compound & space group & case & theory & remark & E$_{vac}$ − E$_{CBM}$ [eV] & measured \\
\hline
RbAuO & I4/mmm & (110) surface plane, t$_{film}$ = 7.0 Å & LDA & - & 1.72 & - \\
Li$_{3}$AgCl$_{3}$Br & I4mm & (100) surface plane, t$_{film}$ = 12.9 Å & GGA-PBE & - & 3.20 & - \\
GaAlAs$_{2}$ & - & slab cut parallel to the (11-20) plane, around 8 Å thick, {110} surface in the parent cubic setting, substitutional Sb on the outermost As sites & GGA-PBEsol & - & 4.16 & - \\
BiSbS$_{3}$ & - & nanosheet & HSE & - & 4.91 & - \\
KSbO$_{2}$ & C2/c & (001) surface plane, t$_{film}$ = 4.6 Å & HSE & - & 1.92 & - \\
GaS & P63mc & sheet, 3 layers & RPBE+D3 & - & 3.57 & - \\
CdSiNSb & P3m1 & (11-20) surface plane, t$_{film}$ = 5.9 Å & LDA & - & 4.27 & - \\
CaFCl & P3m1 & nanosheet, layer number N = 1 & LDA & doubtful & 3.27 & - \\
indium mononitride & - & (10-10) surface plane, t$_{film}$ = 9.3 Å & GGA-PBE & - & 4.78 & InN (P63mc): electron affinity 5.8 eV (approximate) \\
LiSrSb & Pnma & (010) surface plane, t$_{film}$ = 4.7 Å & LDA & - & 2.77 & - \\
ScGaAlN$_{3}$ & Imm2 & (010) surface plane, t$_{film}$ = 6.6 Å & HSE & - & 2.05 & - \\
bridgmanite (MgSiO3) & Pnma & (001) surface, 7.1 Å film & LDA & - & 3.51 & - \\
SbTiO$_{3}$ & R3m & (11-20) surface plane, t$_{film}$ = 5.6 Å & r²SCAN & - & 3.42 & - \\
ditantalum pentoxide & Pmmn & (010) surface plane, t$_{film}$ = 6.5 Å & GGA-PBEsol & - & 3.73 & Ta2O5 (phase not stated): electron affinity 3.2 eV \\
ferroelectric lithium metaniobate & - & (11-20) surface plane, t$_{film}$ = 7.8 Å & GGA-PBEsol & - & 4.21 & LiNbO3 (R3c): electron affinity 1.5 eV \\
Cd2AsCl & P3m1 & (11-20) surface, 9.0 Å film & RPBE & - & 4.15 & - \\
boron monoarsenide & P6$_{3}$/mmc & nanosheet, 2-layer & GGA-PBE & - & 4.56 & - \\
KC & Immm & (100) surface plane, t$_{film}$ = 4.7 Å & PBE+D3(BJ) & - & 0.88 & - \\
Cd$_{5}$S$_{3}$Te$_{2}$ & I-4m2 & (100) surface plane, t$_{film}$ = 8.8 Å & GGA-PBE & - & 4.22 & - \\
lithium metaborate & P2$_{1}$/c & (010) surface plane, t$_{film}$ = 6.6 Å & r²SCAN & - & 0.71 & - \\
ZrGeO4 & I41/a & (001) surface, 7.9 Å film & HSE06@PBE & - & 3.02 & - \\
MgSn$_{2}$O$_{5}$ & Cmcm & (001) surface plane, t$_{film}$ = 15.3 Å & HSE06@PBE & - & 5.22 & - \\
SnCSi & P3m1 & (11-20) surface plane, t$_{film}$ = 3.6 Å & r2SCAN+rVV10 & - & 4.01 & - \\
Ga$_{3}$Se$_{2}$S & Cm & nanosheet, layer number N = 1 & GGA-PBE & - & 3.80 & - \\
hexagonal-diamond germanium & - & (0001) surface plane, H-terminated 10.0 Å slab & rSCAN & - & 4.23 & - \\
YSc$_{2}$N$_{3}$ & Cmcm & (001) surface plane, t$_{film}$ = 7.0 Å & r2SCAN+D3(BJ)-ATM & - & 2.67 & - \\
LaZnSbO & P4/nmm & (100) surface, 6.4 Å film & GGA-PBE & - & 2.69 & - \\
In$_{2}$NP & - & slab cut parallel to the (100) plane, thickness ≈ 8 Å, indices referred to the ordered cell, Sb substituted for the outermost P & GGA-PBEsol & - & 4.09 & - \\
GeCSi$_{4}$ & P-1 & (110) surface plane, t$_{film}$ = 13.8 Å & GGA-PBE & - & 4.67 & - \\
In3Se2S & Cm & sheet, 2 layers & optB88-vdW & doubtful & 4.64 & - \\
Bi3SbTe6 & Cm & sheet, 2 layers & PBE+D3(BJ) & doubtful & 4.35 & - \\
antifluorite dilithium selenide & Fm-3m & (111) surface plane, t$_{film}$ = 13.7 Å & r²SCAN & - & 1.03 & - \\